Computed values

formula; system; theory; remark; result
amorphous InGaZnO4 cooled from the melt at 3 K/ps; O atom (of those within 4 Å) whose 1s level changes most at an O vacancy (charge 0); r2SCAN with half a core hole; "such values missed their lab check; a learned potential made the glass; some sites include a lasting rearrangement of the glass"; "avg. O K-edge XAS ΔE_onset (16 sites, ref. same atom without defect) -0.44 eV; O K-edge absorption onset shift relative to the same atom without the defect, minimum over 16 sites -1.02 eV; O K-edge absorption onset shift relative to the same atom without the defect, maximum over 16 sites 0.13 eV; variability (1 SD) of the O K-edge absorption threshold shift across 16 sites 0.37 eV; shift in the O K-edge absorption threshold from that of the same atom with no defect, average of the 3 sites with bonds to 2 gallium and 2 zinc atoms -0.50 eV; shift of the onset of the O K-edge absorption (relative to the same atom without the defect, mean over the 5 sites where it's bonded to 1 In, 1 Ga and 1 Zn) -0.65 eV"
amorphous SiO2 with 4.1 Si-CH3 per nm²; "O atom (in a molecule with no bond to the surface; bonded to C) of intact adsorbed CF3COOH, coverage 0.69 per nm²"; HSE06 ΔSCF on r2SCAN+rVV10 geometries; "its lab check passed, but had no case like this; one small patch, and a learned potential made the glass"; "O 1s binding energy (referenced to the vacuum level of the adsorbate-free surface, calibrated to one measured line) 537.76 eV; ΔBE(O 1s) vs. the substrate peak 0.48 eV"